Calculated properties

pristine p(2×2)-reconstructed Si(100) with buckled dimers, surface Si atom (bonded to 3 Si, and to O of the adsorbate; 0.4 Å below the adsorbate-free surface's top heavy atom) beside intact adsorbed hexafluoroacetylacetone (enol), θ = 0.85 nm⁻² by r²SCAN+rVV10 → d_min(Si–Si) 2.35 angstrom, maximum bond distance r_max(Si–Si) 2.37 angstrom, Si(surface)-O(adsorbate) bond distance 1.70 angstrom